[TPSS] Mg4SnGeO8 (space group Cm) (remark: doubtful: it includes the strain energy of another functional's geometry): E_mix (ref. Mg2GeO4 and Mg2SnO4, both Cmc21) = 7.785 meV per atom